We ran HSE06 at r2SCAN's lattice on C at an interstitial site (C_i) in β-Si3N4 (P6_3/m, hexagonal) (charge +1, C1 symmetry, local vibrational mode: the highest of 2, mainly a stretch of N-C) and found that its harmonic vibrational frequency is 1398 cm⁻¹.
We ran DFT-r2SCAN on a vacancy–H defect pair (V_Si–H_i) in α-quartz SiO2 (P3_221, trigonal) (charge -3, C1 symmetry, local vibrational mode: the 2nd highest of 3, a bend or wag of H across its bond to O) (remark: may depend on the cell's size and k-points; may lie within the host's longitudinal optical band) and found that its harmonic vibrational frequency is 1259 cm⁻¹ and its harmonic vibrational frequency with ¹⁸O substituted for ¹⁶O at an O site 1.05 Å from the defect H atom is 1256 cm⁻¹.
We ran DFT-PBEsol on the band of the Sb-H stretch of SbH2 bonded to Si (the higher in wavenumber of 2 such; one mode per cell) at the reacting site after the step SbH3(g) → SbH2* + H* (at the two atoms of one dimer (bare Si and bare Si)) on clean Si(001)-(2×1) surface (supercell cross-section 2.4 nm²) (remark: the product may have lower forms) and found that its harmonic frequency is 1838 cm⁻¹.
When the band of the N-H stretch of NH bonded to C and Hf (one mode per cell) at the reacting site after the step OH* + aniline → NHPh* + H2O on hydroxylated m-HfO2(-111) with 2.3 terminal and 2.3 bridging OH groups per nm² (supercell cross-section 1.3 nm²) is calculated with rev-vdW-DF2 (remark: such values missed their lab check in r2SCAN+rVV10; the product may have lower forms), the harmonic frequency is 3394 cm⁻¹.
When the band of the bend of SiH bonded to three C (2 modes per cell) at the reacting site before the step H* + H* → H2(g) (at an atom of a step's edge and the lower terrace's nearest (C-H and Si-H); with very narrow terraces) on bilayer-stepped, H-terminated 4H-SiC(0001) (supercell cross-section 2.6 nm²) is calculated with rev-vdW-DF2 (remark: less sure, as it couples to atoms that were held), the intensity-weighted centroid of the harmonic frequencies is 782 cm⁻¹.
When O on N's site next to interstitial H in wurtzite GaN (P63mc) (charge 0, Cs symmetry, local vibrational mode: the 2nd highest of 4) is calculated with DFT-r2SCAN, the harmonic vibrational frequency is 1291 cm⁻¹, the ω_harm (defect H → D) is 940 cm⁻¹ and the harmonic LVM frequency with the defect's ¹⁶O replaced by ¹⁸O is 1289 cm⁻¹.
We ran DFT-PBEsol on the band of the symmetric C-H stretch of CH3 bonded to Si (3 modes per cell) at the reacting site after the step Ge-H* + SiMe3(NMe2) → Ge-SiMe3* + HNMe2 on Ge(100)-(2×1), with one H on each dimer atom (1.3 nm² cell) (remark: the product may have lower forms) and found that its intensity-weighted centroid of the harmonic frequencies is 2939 cm⁻¹.
When the band of the bend of OH bonded to two Al (the 4th highest in wavenumber of 4 such; 4 modes per cell) at the reacting site before the step O-H* + O-MoF5* → (O)2MoF4* + HF (earlier: MoF6 binds at O-H and loses F as HF) on hydroxylated α-Al2O3(0001), with 15.3 bridging OH per nm² (1.4 nm² cell) is calculated with rev-vdW-DF2 (remark: such values missed their lab check in r2SCAN+rVV10; less sure, as it couples to atoms that were held), the intensity-weighted centroid of the harmonic frequencies is 670 cm⁻¹.